Within rev-vdW-DF2, adsorbed TaCl5 on bare Cu(100) (molecularly adsorbed at 0.99 per nm²) is found to have a shortest bond from adsorbate Ta to surface Cu of 2.86 Å.